Simulation summary

Q: What does r2SCAN+rVV10 give for Ba2ScCl7 in P2_1/c?
A: The electron mass parallel to the a-axis is 2.4 mₑ and the electron effective mass along the b axis is 8.8 mₑ.

Q: What does r2SCAN meta-GGA give for weberite-type Ho3TaO7?
A: The electron m* (∥ c) is 0.86 mₑ, the electron effective mass along the b axis is 2.4 mₑ and the electron mass parallel to the a-axis is 3.7 mₑ.